Simulation summary

compound; symmetry; case; theory; remark; result
formation of acac_ads and H_ads from Hacac_ads on the Ru(10-15) slab; -; Hacac: acetylacetone (enol), acac: acetylacetonate; harmonic transition-state theory on rev-vdW-DF2; this method missed its lab check on barriers; "log10 kf(200 °C) in s⁻¹ 8.3; log10 kf(300 °C) in s⁻¹ 9.1; log10 kf(400 °C) in s⁻¹ 9.7; log10 of the backward rate constant in site⁻¹ s⁻¹ at 300 °C and unit coverages 2.4; log10 of the reactive sticking coefficient at 300 °C 0.0"
IrAl; Pm-3m, #221; free-standing (111) slab, 3.03 nm thick,, 35 atomic layers, both faces Al-terminated, 300 K, current along [1-21]; RPBE on rescaled r2SCAN geometries; not checked against measurements; "ballistic conductance per width G/W at -0.2 eV relative to the Fermi level 14.2 G₀/nm; ballistic conductance per width G/W at -0.1 eV relative to the Fermi level 12.2 G₀/nm; ballistic conductance per width G/W at +0.1 eV relative to the Fermi level 11.8 G₀/nm; ballistic conductance per width G/W at +0.2 eV relative to the Fermi level 12.4 G₀/nm"
organosilicate glass (SiCOH) with CH3/Si = 1 (Si22C22O33H66 model); -; one HF molecule, at one cell's bottleneck, centred 1.2 Å from the nearest atom of the undisturbed glass, closest contact H to O 1.58 Å; transition-state theory on r2SCAN+rVV10; "not checked against measurements; the glass is a bond-switching model; may hold only below about 10^3 Pa; one of the path's saddles is unconfirmed, so the barrier may be too low; a lower path may be missing; uncertain by an order of magnitude or more; a real film may be far more permeable"; log10 P at 25 °C for that cell (dilute-gas permeability P in mol/(m·s·Pa)) -12.0
PF2O(ads) → PFO(ads) + F(ads) on the Rh(211) surface; -; -; harmonic transition-state theory on rev-vdW-DF2; this method missed its lab check on barriers; "log10 kf(200 °C) in s⁻¹ 4.2; log10 kf(300 °C) in s⁻¹ 5.7; log10 kf(400 °C) in s⁻¹ 6.8; log10 of the backward rate constant in site⁻¹ s⁻¹ at 300 °C and unit coverages 4.7"